First-principles data

| Crystal | Symmetry | System | Theory | Remark | A_iso(⁴³Ca) [MHz] | Anisotropic ⁴³Ca hyperfine constant b (A∥ = a + 2b) [MHz] |
|---|---|---|---|---|---|---|
| wurtzite GaN | P63mc | beryllium on the gallium site complexed with calcium on the gallium site, charge -1, spin 1/2, about C1 symmetry, nucleus: Ca with 4 N at 2.20 to 2.25 Å, part of the defect, 2.25 Å from the atom with the most spin | HSE06 | the isotropic part lacks core polarization | -24.3 | -6.88 |